formula, system, functional, remark, lattice constant a [Å], lattice constant b [Å], lattice constant c [Å]
polar orthorhombic (Pca21) HfO2 with Ce on 6.25% of the cation sites, "(001) film at 0% biaxial strain, one quasi-random Hf30Ce2O64 cell", r2SCAN+rVV10, not checked against measurements, 5.252, 5.046, 5.073